With HSE06 on r2SCAN+rVV10 geometries, we obtain for 2H-MoTe2 (P63/mmc) with 12.5% of the Mo atoms replaced by Nb (1.6×10²¹ cm⁻³) (bulk layered material, ordered neutral dopants, lattice constants fixed at pristine r2SCAN+rVV10 values, SOC neglected) (remark: not checked against measurements) a Fermi level below the valence band edge (undoped host with as many holes in rigid bands) of 0.238 eV and a density of states at the Fermi level (undoped host with as many holes in rigid bands) of 1.8e+22 per eV per cm³.
Calculations on an unsupported 8-cation-layer (101) slab cleaved from ferroelectric o-Hf0.5Zr0.5O2 (Pca21) (polar axis: c, ordering: alternate Hf/Zr planes, positive face: F⁻ added, negative face: O → F, count on each face: 2 per 37 Å² cell) with r2SCAN+rVV10 (remark: not checked against measurements; it may have no barrier to the lower form; only metastable) yield a change from the bulk in the spacing between cation layers 1 and 2 (counted from the polarization's positive face) of -6.8 %, a change from the bulk in the spacing between cation layers 2 and 3 (counted from the polarization's positive face) of 2.6 %, a change from the bulk in the spacing between cation layers 3 and 4 (counted from the polarization's positive face) of -4.2 %, a change from the bulk in the spacing between cation layers 4 and 5 (counted from the polarization's positive face) of -2.5 %, a change from the bulk in the spacing between cation layers 5 and 6 (counted from the polarization's positive face) of 0.1 % and a change from the bulk in the spacing between cation layers 6 and 7 (counted from the polarization's positive face) of 10.3 %.
With B3LYP-D4/C-PCM, we obtain for the second transition state in the aqueous cleavage of the Si-C bond of Si(OH)3-CH3 (a cluster model of a low-k organosilicate) by F⁻ (3 further explicit waters, etchant at 1 mol/L, associative path; at this point: Si-C breaks and H transfer) a Si-C distance (bond to the leaving group) of 2.568 Å and a magnitude of the imaginary frequency of 962 cm-1.
Calculations on Ti solute atom at the [001] symmetric tilt Σ5 (210) grain boundary in face-centred cubic Ir (Ir substitutional site, 1.9 Å off the boundary plane, 1 solute/0.83 nm²) with r²SCAN (remark: this method missed its lab check) yield a segregation energy from a substitutional site in bulk Ir (negative if bound) of 0.06 eV.